DFT results

| crystal | space group | system | method | remark | result |
|---|---|---|---|---|---|
| AgGeSiP3 | Cm | (010) surface, 3.8 Å film | HSE06 | - | ionisation energy 5.71 eV |
| monoclinic InSeS | P21/c, no. 14 | point defect Hg_In, substituted fraction x = 1/8 | r2SCAN+D3(BJ) | - | theoretical maximum gap around the Fermi energy 1.219 eV; theoretical occupied-unoccupied gap 0.000 eV |
| monoclinic Al3Ga2BAs6 | Cm, no. 8 | neutral point defect Ga_i, 72-atom supercell, elemental reference states | N12 | doubtful: it includes the strain energy of another functional's geometry | ΔEf 1.01 eV |
| AgY2Mg | - | thin (110)-oriented layer, ca. 10 Å thick, outermost silver exchanged for cadmium | MS-B86bl | - | vacuum work function 3.67 eV |
| orthorhombic OsSi2 | Cmce, no. 64 | (110) slab, 9.5 Å thick layer | PBEsol | doubtful | vacuum work function 4.84 eV |
| YScCu | P31m | neutral Cu vacancy (3-fold site), 27-atom cell, from the pure elements | r2SCAN+D3(BJ) | - | ΔEf 1.08 eV |
| MgZn2S3 | Cmc21 | (100) surface, 5.8 Å film | PBEsol | - | E_vac − E_CBM 3.43 eV |
| BaSeS | Cc | - | PET-OMAD-S+D3(BJ) (machine-learned potential) | - | shear sound speed (polycrystalline) 1.321 km s⁻¹; ΘD (elastic) 145.1 K |
| rock-salt CaO | Fm-3m | Br substituting for O, 1 in 16 | WC | doubtful: the moment doesn't fit the electron count, so bands are partly filled on this k-mesh | total spin magnetic moment of the cell 0.737 μB; largest local magnetic moment (spin contribution) 0.021 μB |
| tetragonal AuPd2Hf | P4/mmm, no. 123 | (110) slab, 7.3 Å thick layer | TM | - | vacuum work function 4.62 eV |
| hexagonal VMo2WTe8 | P-6m2, no. 187 | neutral point defect H_i, 36-atom supercell, elemental reference states | r²SCAN | doubtful: it includes the strain energy of another functional's geometry | ΔEf -0.04 eV |
| cubic PtMn3 | Pm-3m, no. 221 | (311) slab, 5.4 Å thick layer | HSEsol | doubtful: the result may owe much to the strain of another method's geometry | N(E) within ~0.2 eV of EF 0.302 states/eV per atom; electron spin polarization in an energy window around EF -28.44 %; largest local magnetic moment (spin contribution) 4.326 μB |
| Pt3NiAl5 | P3m1 | (11-20) surface, 8.3 Å film | PBEsol | - | N(E) within ~0.2 eV of EF 0.537 states/eV per atom |
| KTlCl2 | R3m | (11-20) surface, 10.8 Å film | mBEEF | - | ionisation energy 6.10 eV |
| clinopyroxene ScNaGe2O6 | - | (001) slab, 5.3 Å thick layer | BEEF-vdW | - | E_vac − E_CBM 4.01 eV |
| tetragonal ZnCuIr2 | P4mm, no. 99 | neutral point defect Zn_Ir (next to 4 Cu and 8 Ir), 32-atom supercell, elemental reference states | PBEsol | - | ΔEf -0.32 eV |